Calculated properties

| formula | system | theory | remark | result |
|---|---|---|---|---|
| α-hydrogen elimination Ru(C2H5)Cp(CO)2* → Ru(CH3CH)Cp(CO)2* + H* over Ru(10-15) precovered with 4.1 C2H5 per nm² | supercell area of 1.69 nm² | rev-vdW-DF2 | this method missed its lab check on clean surfaces' barriers; it binds differently on the clean surface | transition-state energy relative to that on the clean surface, both referenced to the gas phase 0.83 eV |
| the aqueous equilibrium [Cr(HSO4)(H2O)5]²⁺ ⇌ [Cr(SO4)(H2O)5]⁺ + H⁺ | ligand, in any protonation state: sulfate | r2SCAN-D4/SMD//B3LYP-D4 with 12 explicit outer waters | the same calculation in ωB97M-V/SMD missed its lab check; the method's mean absolute error on like measurements is 2.6 log units; a structure keeps a stray imaginary mode | pKa value at 25 °C -4.6 |
| bixbyite Dy2O3 | dysprosium-site yttrium, Wyckoff 8a site with 6 O neighbours, mean distance 2.28 Å, under the most favourable growth conditions, Δμ_Y = -0.22 eV and Δμ_Dy = 0 eV relative to the elemental phases | r2SCAN with HSE06 band edges | the guest's 4f shell is frozen; not checked against measurements | formation energy at the VBM for charge state 0 0.00 eV; midgap formation energy 0.00 eV |
| clean (-111) face of HfO2 in the monoclinic phase | N atom (bonded to 3 C, and to Hf of the surface) of intact adsorbed NMe3, adsorbed at a surface density of 0.76 × 10¹⁴ per cm² | HSE06 ΔSCF on r2SCAN+rVV10 geometries | its lab check passed, but had no case like this | N 1s core ionization energy (relative to the vacuum level of the surface with no adsorbate, calibrated using one experimental peak) 405.59 eV |
| 4H-SiC | defect pair of silicon-site magnesium and silicon-site vanadium, 4H polytype, charge +1, spin 1, on the hexagonal site of Si and the quasi-cubic site of Si, about Cs symmetry, nucleus: V with 4 C at 1.82 to 1.97 Å, part of the defect, 3.82 Å from the atom with the most spin | r2SCAN on HSE06 geometries | transition-metal guests' couplings missed their lab check | Fermi contact contribution to the ⁵¹V hyperfine coupling 1.75 MHz; axial anisotropy (A∥ − A_iso)/2 of the ⁵¹V hyperfine tensor 0.47 MHz |
| polar orthorhombic (Pca21) ZrO2 | biaxial strain +3% in the (011) film plane, domain-wall-free switching through Pbcm with oxygen anions penetrating the cation planes | HSE06 on r2SCAN+rVV10 geometries | not checked against measurements | energy barrier for polarization reversal 169.1 meV per formula unit |
| second saddle point along the path for aqueous-phase Si–N cleavage by HF2⁻ in a Si(OH)3–NHSiH3 cluster representing silicon nitride | 2 further explicit waters, etchant at 1 mol/L, associative path; at this point: 2 H transfers | ωB97M-V/SMD//B3LYP-D4 | - | Si-N WBO (bond to leaving group) 0.58; central Si atomic charge (IAO) 1.88 e; charge of the departing N atom in the intrinsic atomic orbital basis -1.08 e |
| oxygen-doped cubic BN (space group F-43m), 6.25% N-site substitution, 5.3×10²¹ cm⁻³ | periodic dopants in charge state q = 0, undoped lattice parameters from r2SCAN, w/o SOC | LAK on r2SCAN geometries | the same calculation in HSE06 missed its lab check; the mass is rough, as the band is strongly mixed | electron effective mass from the plasma frequency 0.484 m_0; unscreened Drude plasma energy 3.89 eV |
| amorphous In-Ga-Zn-O (In:Ga:Zn = 1:4:1) | In atom (bonded to 5 O; 2.76 Å from the defect) at interstitial H (charge -1; as a hydroxyl; nearest metals In at 2.4 Å, Ga at 2.5 Å, Ga at 2.7 Å, In at 2.8 Å and In at 2.8 Å) | DFT-r2SCAN | not checked against measurements; a learned potential made the glass; metals trap two of the electrons, and in HSE06 such forms are almost never as stable as charge +1; includes a lasting rearrangement of the glass; without the cell's charged background, about 0.2 eV higher per unit of positive charge; with the core hole its sign may differ | initial-state In 1s core-level shift (CLS) from the mean In binding energy in the defect-free film 0.02 eV; initial-state In 1s core-level binding energy shift relative to the same atom in the defect-free structure -0.02 eV |
| Ca-Hf co-doped h-BN-like GaN (16.7% Ca, 16.7% Hf of cation sites), constrained to be planar | in-plane cell vectors of the wurtzite phase's (0001) plane scaled by -2% biaxial strain, one special quasi-random Ga32Ca8Hf8N48 cell | HSE06 on r2SCAN+rVV10 geometries | not checked against measurements | energy of the highest occupied state measured from the wurtzite film's, with the anions as the common reference -0.14 eV; conduction band minimum relative to that of the wurtzite film, aligned at the anions -0.07 eV |
| β-Si3N4(0001) with 6.0 F and 6.0 NH per nm² | etch step (*N)2SiF2 + H2O(g) → (*N)SiF2(OH) + *NH (H2O breaking the Si-N back bond; once the site has reacted with 1 HF; the site also has a dative bond to *NH2), 1.50 nm² cell | r2SCAN+rVV10 | one edge is a state of the slab's back | slab HOMO energy vs. vacuum before the reaction step -6.47 eV; slab conduction band minimum (CBM) including surface states, relative to vacuum, before reaction -1.85 eV |
| brookite TiO2 with 2 Ca for Ti and 2 O vacancies in 8 formula units | lowest arrangement found, stress-free, space group P1 | r2SCAN+rVV10 | not checked against measurements; the brookite cell is probably only metastable; the brookite cell is partly reconstructed; the brookite cell's phonons weren't tested | average Ti bond length 1.910 Å; effective number of neighbours coordinating titanium 5; average Ca bond length 2.345 Å; effective number of neighbours coordinating calcium 5.8 |